DFT results

LDA gives orthorhombic GeNb3C3Sn [Pmm2] ((001) biaxial strain, ε = +1%) a computed E_gap of 0.00 eV.
SevenNet-l3i5 (machine-learned potential) gives monoclinic CaPbHfZrO6 [Cm] a largest normal-mode wavenumber at the simulation cell's Brillouin-zone center of 751.8 cm-1.
HSE06 gives hexagonal ZrAl2 (zirconium dialuminide) [P6/mmm] (remark: without LO-TO splitting) a highest Γ-point phonon frequency of 410 cm-1.
r2SCAN+D3(BJ) predicts that rhombohedral ZnHfO3 [R-3] has a total (electronic + ionic) dielectric constant of 19.0.
PET-OMat-S (machine-learned potential) predicts that tetragonal InGaAl2N4 [P-42m] has a volume per atom of 12.1 Å³/atom.
PBEsol gives tetragonal Ti2ZrNi [P4/mmm] a lowest ω_opt(Γ) (< 0 if imaginary) of 131.3 cm-1.
HISS predicts that tetragonal Ba4La2AlInO2 [I4/mmm] has a volume per atom of 30.3 Å³/atom.
PET-OMat-S (machine-learned potential) gives orthorhombic ZnPt2In [Pmm2] a lowest ω_opt(Γ) (< 0 if imaginary) of 42.14 cm-1.
PBEsol gives Ir3Pb2Al [P4/mmm] (remark: without LO-TO splitting) a highest Γ-point phonon frequency of 328 cm-1.
vdW-DF3-opt2 predicts that orthorhombic Pb2MgSSe2 [Imm2] has a conduction-band effective mass of 0.21 m_e.
r2SCAN gives zinc-blende MgSe [F-43m] (at 1.5 GPa) a Poisson's ratio (Voigt–Reuss–Hill average) of 0.359, a polycrystalline longitudinal elastic wave velocity vl of 4.865 km s⁻¹, a transverse wave speed cT in a polycrystalline solid of 2.282 km s⁻¹ and a Debye temperature from elastic constants of 260.0 K.
HSE06 predicts that Hg3ZnSe4 [R3m] has a computed E_gap of 0.19 eV.
LDA predicts that SbAlSe3 [R3m] (remark: without LO-TO splitting) has a highest Γ-point phonon frequency of 328 cm-1.
MS0 gives trigonal Be3Hg2ZnS6 [P3m1] a hole eff. mass (directional harmonic avg.) of 0.619 m_e.
r2SCAN predicts that zinc-blende ScN [F-43m] has a largest normal-mode wavenumber at the simulation cell's Brillouin-zone center of 619.4 cm-1.
r2SCAN predicts that orthorhombic Ga2AlN3 [Imm2] has a volume per atom of 11.1 Å³/atom.